At the PET-OMat-S (machine-learned potential) level, trigonal ordered Sb0.5P1.5Ga0.5Al0.5 [P3m1] shows a lowest zone-center optical phonon frequency (negative if imaginary) of 43.84 cm-1.
According to PET-OMAD-S (machine-learned potential), orthorhombic Ta2W [Fmmm] (+0.75% uniaxial deformation along [100]) has an atomic volume of 16.9 Å³/atom.
At the MACE-MPA-0 (machine-learned potential) level, cubic Ca3ZnO4 [Pm-3m] shows a formation energy of -2.63 eV/atom.
At the PBE+U level, monoclinic FeNi4Ag3O8 [C2/m] shows a unit cell dimension a of 10.54 Å, a unit-cell parameter b of 6.195 Å, a unit cell dimension c of 6.614 Å and an angle β between the conventional lattice vectors a and c of 126.2 degrees.
At the AM05 level, tetragonal Ga2AsBi [P-4m2] (biaxially strained by -2.25% in the (110) plane, cell otherwise fixed) shows a ΔE vs. the undeformed cell of 10.18 meV atom⁻¹ and an average in-plane stress (tensile positive) of -2.810 GPa.
According to PBE, rhombohedral LuTlSeTe [R3m] has a density of 7.760 g/cm3, a nearest-neighbor distance averaged over all atoms of 3.040 Å, a unit cell dimension a of 4.249 Å, a unit cell dimension c of 24.06 Å and a ⟨dNN⟩ (Lu site, 6-fold coordination) of 2.950 Å.
According to PET-OMAD-S (machine-learned potential), Sn2Si5Ge7 [Imm2] (Imm2 order with 29% unlike pairs) has a Debye temperature (elastic) of 330.7 K.
At the PBEsol level, rhombohedral ordered Si0.5Sn0.5 [R3m] shows a unit cell dimension a of 4.235 Å, a unit cell dimension c of 93.57 Å, a density of 4.527 g/cm3, a nearest-neighbor distance averaged over all atoms of 2.593 Å and a d_min(Sn–any atom) of 2.591 Å.